First-principles data

With DFT-r2SCAN, we obtain for intermetallic ZrFeCo (space group No. 74) an interband ε2 (3 eV) of 19 and an interband ε2 (5 eV) of 8.6. Calculations on NiAs-type PtBi with DFT-r2SCAN yield an interband ε2 (0.5 eV) of 42, an interband ε2 (0.75 eV) of 39, an interband ε2 (1 eV) of 34, an interband ε2 (1.25 eV) of 30, an interband ε2 (1.5 eV) of 25 and an interband ε2 (2 eV) of 21. Calculations on Zr3Rh2PdZnAl2 (space group No. 38) with DFT-r2SCAN yield an interband ε2 (3 eV) of 15 and an interband ε2 (5 eV) of 10. With DFT-r2SCAN, we obtain for intermetallic ScHfCuGa (space group No. 216) an interband ε2 (3 eV) of 11 and an interband ε2 (5 eV) of 11. With DFT-r2SCAN, we obtain for intermetallic TiMn4Sn (space group No. 216) an interband ε2 (0.5 eV) of 79, an interband ε2 (0.75 eV) of 54, an interband ε2 (1 eV) of 41, an interband ε2 (1.25 eV) of 42, an interband ε2 (1.5 eV) of 42 and an interband ε2 (2 eV) of 28. With DFT-r2SCAN, we obtain for Sc2Ge (scandium germanide) (space group No. 62) an interband ε2 (0.5 eV) of 34, an interband ε2 (0.75 eV) of 34, an interband ε2 (1 eV) of 31, an interband ε2 (1.25 eV) of 24, an interband ε2 (1.5 eV) of 20 and an interband ε2 (2 eV) of 18. With r²SCAN+rVV10, we obtain for La4SnSe2S (space group No. 74) an interband ε2 (0.5 eV) of 25, an interband ε2 (0.75 eV) of 10, an interband ε2 (1 eV) of 6.3, an interband ε2 (1.25 eV) of 5.3, an interband ε2 (1.5 eV) of 7.2 and an interband ε2 (2 eV) of 7.9. With DFT-r2SCAN, we obtain for La10Ge4N3 (space group No. 139) an interband ε2 (0.5 eV) of 41, an interband ε2 (0.75 eV) of 30, an interband ε2 (1 eV) of 13, an interband ε2 (1.25 eV) of 8.4, an interband ε2 (1.5 eV) of 12 and an interband ε2 (2 eV) of 14. With DFT-r2SCAN, we obtain for intermetallic Pd3Au2Zn4 (space group No. 12) an interband ε2 (3 eV) of 6.3 and an interband ε2 (5 eV) of 6.0. With DFT-r2SCAN, we obtain for Ti4Bi2P (space group I4/mcm) an interband ε2 (0.5 eV) of 42, an interband ε2 (0.75 eV) of 28, an interband ε2 (1 eV) of 26, an interband ε2 (1.25 eV) of 28, an interband ε2 (1.5 eV) of 28 and an interband ε2 (2 eV) of 21. Calculations on Ba2Au6GaGe (barium gold gallium germanide) (space group No. 71) with DFT-r2SCAN yield an interband ε2 (0.5 eV) of 50, an interband ε2 (0.75 eV) of 42, an interband ε2 (1 eV) of 30, an interband ε2 (1.25 eV) of 17, an interband ε2 (1.5 eV) of 15 and an interband ε2 (2 eV) of 11. With DFT-r2SCAN, we obtain for intermetallic Mg6AgAl2 (space group No. 189) an interband ε2 (0.5 eV) of 139, an interband ε2 (0.75 eV) of 80, an interband ε2 (1 eV) of 43, an interband ε2 (1.25 eV) of 63, an interband ε2 (1.5 eV) of 49 and an interband ε2 (2 eV) of 22. With DFT-r2SCAN, we obtain for intermetallic Y2Cu6Ga (space group No. 164) an interband ε2 (3 eV) of 7.6 and an interband ε2 (5 eV) of 5.9. With DFT-r2SCAN, we obtain for LaRhGeN (space group No. 129) an interband ε2 (0.5 eV) of 2.5, an interband ε2 (0.75 eV) of 4.9, an interband ε2 (1 eV) of 8.6, an interband ε2 (1.25 eV) of 7.4, an interband ε2 (1.5 eV) of 7.5 and an interband ε2 (2 eV) of 4.9. With DFT-r2SCAN, we obtain for Ca3ZnAl3Si2 (calcium zinc aluminum silicide) (space group No. 189) an interband ε2 (0.5 eV) of 25, an interband ε2 (0.75 eV) of 14, an interband ε2 (1 eV) of 17, an interband ε2 (1.25 eV) of 32, an interband ε2 (1.5 eV) of 32 and an interband ε2 (2 eV) of 26. Calculations on Sr3Y3MgS8 (space group R-3m) with r²SCAN+rVV10 yield an interband ε2 (3 eV) of 0.25 and an interband ε2 (5 eV) of 4.6. With DFT-r2SCAN, we obtain for intermetallic YPtZn (space group No. 63) an interband ε2 (0.5 eV) of 38, an interband ε2 (0.75 eV) of 37, an interband ε2 (1 eV) of 29, an interband ε2 (1.25 eV) of 24, an interband ε2 (1.5 eV) of 18 and an interband ε2 (2 eV) of 13. With DFT-r2SCAN, we obtain for intermetallic Sr3Pt8Au (space group No. 160) an interband ε2 (0.5 eV) of 50, an interband ε2 (0.75 eV) of 42, an interband ε2 (1 eV) of 31, an interband ε2 (1.25 eV) of 25, an interband ε2 (1.5 eV) of 33 and an interband ε2 (2 eV) of 19. With DFT-r2SCAN, we obtain for Y4GaAsSe2 (space group No. 10) an interband ε2 (0.5 eV) of 22, an interband ε2 (0.75 eV) of 26, an interband ε2 (1 eV) of 19, an interband ε2 (1.25 eV) of 14, an interband ε2 (1.5 eV) of 11 and an interband ε2 (2 eV) of 8.2. With DFT-r2SCAN, we obtain for intermetallic AgGa2Al6 (space group No. 15) an interband ε2 (3 eV) of 10 and an interband ε2 (5 eV) of 1.9. Calculations on intermetallic Mg9AgIn2 (space group No. 123) with DFT-r2SCAN yield an interband ε2 (0.5 eV) of 137, an interband ε2 (0.75 eV) of 65, an interband ε2 (1 eV) of 49, an interband ε2 (1.25 eV) of 42, an interband ε2 (1.5 eV) of 36 and an interband ε2 (2 eV) of 12. With DFT-r2SCAN, we obtain for Ca5Ni2Sb (calcium nickel antimonide) (space group No. 140) an interband ε2 (0.5 eV) of 34, an interband ε2 (0.75 eV) of 31, an interband ε2 (1 eV) of 24, an interband ε2 (1.25 eV) of 15, an interband ε2 (1.5 eV) of 11 and an interband ε2 (2 eV) of 12. With DFT-r2SCAN, we obtain for intermetallic HfTaRu2 (space group No. 123) an interband ε2 (0.5 eV) of 56, an interband ε2 (0.75 eV) of 38, an interband ε2 (1 eV) of 23, an interband ε2 (1.25 eV) of 18, an interband ε2 (1.5 eV) of 15 and an interband ε2 (2 eV) of 15. Calculations on δ-U2Ti with DFT-r2SCAN yield an interband ε2 (0.5 eV) of 138, an interband ε2 (0.75 eV) of 111, an interband ε2 (1 eV) of 77, an interband ε2 (1.25 eV) of 63, an interband ε2 (1.5 eV) of 61 and an interband ε2 (2 eV) of 43. Calculations on Hf2AlGe3 (hafnium aluminum germanide) (space group No. 38) with DFT-r2SCAN yield an interband ε2 (0.5 eV) of 36, an interband ε2 (0.75 eV) of 32, an interband ε2 (1 eV) of 31, an interband ε2 (1.25 eV) of 26, an interband ε2 (1.5 eV) of 25 and an interband ε2 (2 eV) of 22. Calculations on intermetallic Ba8RhPt3 (space group No. 166) with r²SCAN+rVV10 yield an interband ε2 (0.5 eV) of 33, an interband ε2 (0.75 eV) of 23, an interband ε2 (1 eV) of 15, an interband ε2 (1.25 eV) of 11, an interband ε2 (1.5 eV) of 10 and an interband ε2 (2 eV) of 8.7. With DFT-r2SCAN, we obtain for intermetallic CaAu2Al (space group No. 62) an interband ε2 (3 eV) of 8.8 and an interband ε2 (5 eV) of 5.8. Calculations on Ba2IrPt3Sb4 (barium iridium platinum antimonide) (space group No. 115) with DFT-r2SCAN yield an interband ε2 (0.5 eV) of 33, an interband ε2 (0.75 eV) of 26, an interband ε2 (1 eV) of 24, an interband ε2 (1.25 eV) of 25, an interband ε2 (1.5 eV) of 20 and an interband ε2 (2 eV) of 12. Calculations on intermetallic La4Ir2Au5 (space group No. 10) with DFT-r2SCAN yield an interband ε2 (3 eV) of 14 and an interband ε2 (5 eV) of 7.3. With DFT-r2SCAN, we obtain for Ti2NbMo3 (space group Cmmm) an interband ε2 (0.5 eV) of 111, an interband ε2 (0.75 eV) of 48, an interband ε2 (1 eV) of 30, an interband ε2 (1.25 eV) of 31, an interband ε2 (1.5 eV) of 17 and an interband ε2 (2 eV) of 18. With DFT-r2SCAN, we obtain for intermetallic Sr6PdPt (space group No. 148) an interband ε2 (0.5 eV) of 50, an interband ε2 (0.75 eV) of 32, an interband ε2 (1 eV) of 26, an interband ε2 (1.25 eV) of 21, an interband ε2 (1.5 eV) of 15 and an interband ε2 (2 eV) of 6.2. Calculations on BaAg2BS4 (space group I-42m) with DFT-r2SCAN yield an interband ε2 (0.5 eV) of 17, an interband ε2 (0.75 eV) of 15, an interband ε2 (1 eV) of 5.1, an interband ε2 (1.25 eV) of 2.6, an interband ε2 (1.5 eV) of 2.5 and an interband ε2 (2 eV) of 1.3.